Computed values

[DFT (PBEsol)] GaAlSb₂ (R3m), [1-100], [11-20] shear strain component = +1.12%: energy difference ΔE with respect to the unstrained lattice = 0.367 meV per atom, shear stress τ = 0.365 GPa
[PET-OMat-S (machine-learned potential)] CoAsP (P2₁), (001) in-plane biaxial strain of -3.6%: energy difference ΔE with respect to the unstrained lattice = 43.04 meV per atom, avg. in-plane stress (+ = tension) = -13.86 GPa
[PET-OMAD-S (machine-learned potential)] HfPtSe₂Te₂, 2D sheet, under an in-plane biaxial strain of -0.75%: energy difference ΔE with respect to the unstrained lattice = 0.949 meV per atom, mean in-plane 2D stress (positive = tensile) = -0.528 N/m
[PET-OMat-S (machine-learned potential)] HfMoN₂ (Imm2), uniaxially strained by -1% along [100]: energy difference ΔE with respect to the unstrained lattice = 1.194 meV per atom, longitudinal stress in uniaxial tension (+) or compression (−) = -3.416 GPa
[PET-OMAD-S (machine-learned potential)] TiO₂-B, uniaxially strained by -1% along [010]: energy difference ΔE with respect to the unstrained lattice = 0.888 meV per atom, longitudinal stress in uniaxial tension (+) or compression (−) = -2.361 GPa
[PET-OMAD-S+D3(BJ) (machine-learned potential)] Hg₄GeS₆ (Cc), +1.5% biaxial strain in (001), no Poisson relaxation: energy difference ΔE with respect to the unstrained lattice = 3.028 meV per atom, avg. in-plane stress (+ = tension) = 1.405 GPa
[DFT (PBEsol)] PdPt3Si4 (Amm2), +1% uniaxial strain along [010]: energy difference ΔE with respect to the unstrained lattice = 0.548 meV per atom, longitudinal stress in uniaxial tension (+) or compression (−) = 1.132 GPa
[PET-OMat-S (machine-learned potential)] FeCo2Si6 (P-3m1), -2% uniaxial strain along [0001]: energy difference ΔE with respect to the unstrained lattice = 3.678 meV per atom, longitudinal stress in uniaxial tension (+) or compression (−) = -4.685 GPa